Calculations on Mg3PdPt2 [Cmmm] with DFT-r2SCAN yield a number of electrons in occupied 4d states per Pd atom of 9.6, an occupied Pd 4d band center relative to the Fermi level of -3.27 eV, a number of electrons in occupied 5d states per Pt atom of 9.4 and an occupied Pt 5d band center relative to the Fermi level of -3.31 eV.

With DFT-r2SCAN, we obtain for orthorhombic CaLaGaGe [Amm2, orthorhombic] an Im ε_inter at ħω = 3 eV of 13 and an Im ε_inter at ħω = 5 eV of 7.8.

Calculations on orthorhombic Rb₂MgSiS₄ [Fddd, orthorhombic] with r2SCAN+rVV10 yield a me* along a of 0.32 m_e, a me* along b of 0.36 m_e and a conduction-band effective mass along c of 0.40 m_e.

With DFT-r2SCAN, we obtain for orthorhombic In₄GaBi [Immm, orthorhombic] a density of states at the Fermi energy of 0.42 per eV per atom.

Calculations on hexagonal ScBe₅ [P6/mmm, hexagonal] with DFT-r2SCAN yield a wavelength at the reflectance minimum of 480 nm and a reflectance at the dip of 41 %.

Calculations on tetragonal Ni₆Zn₂CN [P4/mmm, tetragonal] with DFT-r2SCAN yield an atomic volume of 10.4 Å³/atom.

Calculations on tetragonal La₂MgIr₂ [P4/mbm, tetragonal] with DFT-r2SCAN yield an Im ε_inter at ħω = 3 eV of 16 and an Im ε_inter at ħω = 5 eV of 7.9.

Calculations on trigonal Fr₂SeF₆ [P-3m1, trigonal] with DFT-r2SCAN yield a hull distance of 0.0 meV/atom, a mass per unit volume of 5.83 g/cm^3 and a formation energy per atom including spin-orbit coupling of -2.362 eV atom⁻¹.

Calculations on orthorhombic TaPd₃Au₂ [Cmmm, orthorhombic] with DFT-r2SCAN yield a density of states at the Fermi energy of 0.34 per eV per atom.

Calculations on orthorhombic BaLa₃Te₄ [Cmmm, orthorhombic] with r2SCAN+rVV10 yield an unscreened Drude plasma frequency ħω_p of 3.84 eV, a minimum unscreened plasma energy over polarizations of 3.71 eV, a lowest-energy plasmon of 9.91 eV, an αs (opaque sample) of 59 %, a daylight transmission at 10 nm thickness of 82 % and a width of the photon-energy range with hyperbolic dispersion of 0.00 eV.

With DFT-r2SCAN, we obtain for antifluorite potassium hexachloropalladate an average Bader volume per K atom of 21.6 Å3, an average Bader volume per Pd atom of 12.5 Å3 and an average Bader volume per Cl atom of 29.4 Å3.

Calculations on Sc5Co2Pt [I4/mcm] with DFT-r2SCAN yield a volume magnetization μ0M of 0.013 T and a Fermi-level spin polarization of 15 %.